DFT results

[LAK on r²SCAN geometries] InGaZnO4 (amorphous, quench rate = 3 K/ps), O atom (bonded to 1 In, 1 Ga and 2 Zn at 1.91 to 2.33 Å), defect-free, melt-quenched sample 1 (remark: such values missed their lab check; a learned potential made the glass): quadrupole coupling C_Q of ¹⁷O = 3.52 MHz
[r²SCAN ΔSCF on r²SCAN+rVV10 geometries] amorphous SiO2 with 2.1 OSiMe3 and 2.1 OH per nm², C atom (in CH2O2; bonded to H and 2 O, and to C of the surface) of reacted HCOOH (turned into C2H5O2 (with CH3 from the slab, on Si)), coverage 0.69 per nm² (remark: not checked against measurements; one small patch, and a learned potential made the glass; the surface is metastable, as it has a lower form; other products may be lower): core-level C 1s binding-energy shift (relative to C bonded to H and 2 O in gaseous HCOOH) = -3.08 eV, initial-state part of the C 1s shift (relative to C bonded to H and 2 O in gaseous HCOOH) = -1.34 eV, final-state (screening) part of the C 1s shift (relative to C bonded to H and 2 O in gaseous HCOOH) = -1.74 eV
[r²SCAN on r²SCAN+rVV10 geometries] isolated slab with 6 metal-atom layers built from bulk antipolar Pbca HfO2 in the (010) orientation, pristine surface, indexed using lattice parameters 10.0, 5.2 and 5.0 Å (remark: not checked against measurements): surface energy (mean of both faces) = 1.95 J/m², energy relative to the bulk monoclinic (P21/c) phase = 554.8 meV per cation, energy of the crystal that it was cut from relative to the bulk monoclinic (P21/c) phase = 44.1 meV per cation, magnitude of the difference between its faces' vacuum levels = 0.00 eV
[optB88-vdW//rev-vdW-DF2] the reaction CH2C(C)C(C)CH2O* → CH2C(C)C(C)CH2* + O* on Ru(0001) precovered with 11.8 O per nm², 1.02 nm² cell (remark: not checked against measurements): reaction energy (each species adsorbed separately) = -0.98 eV